methylated a-SiO2 slab modeling SiOCH, bearing 2.8 Si-CH3 groups and 1.4 OH groups per nm², reaction [C8H18O3P]* + Ru(tmm)(CO)3 → [C8H18O3P]Ru(tmm)(CO)2* + CO (Ru(tmm)(CO)3 = tricarbonyl(trimethylenemethane)ruthenium) at a full inhibitor layer of octylphosphonic acid (bound by OctPO3H2 + OH* → PC8H18O3* + H2O; 0.7 per nm²), 1.45 nm² cell, gas at 10 Pa / transition-state theory on HSE06-D3(BJ)//r2SCAN+rVV10 (remark: not checked against measurements; one patch of a glass that a learned potential made; the separated products may be too high; the slab may have a lower form; with estimated vibrations) / Ea,des of the gaseous product at 250 °C (Arrhenius): 0.22 eV / lg(k_des/s⁻¹) for gaseous product desorption, T = 250 °C: 11.8